Crystal; Space group; System; Functional; Remark; ΔE_sub [eV]
orthorhombic InAl3P2Sb2; Cmm2; substitutional Se impurity at the Sb site, 1/8 substitution; DFT-HSE06; doubtful: it includes the strain energy of another functional's geometry; -0.3